Simulation summary

We ran DFT-PBEsol on trigonal In6AsP5 [P31m, no. 157] and found that its energy of formation is -0.20 eV/atom.